Computed values

LDA gives CsCdBr2Cl (P4/mmm) (remark: doubtful: it includes the strain energy of another functional's geometry) a ΔE_mix vs. Pm-3m CsCdCl3 and Pm-3m CsCdBr3 of 4.569 meV atom⁻¹.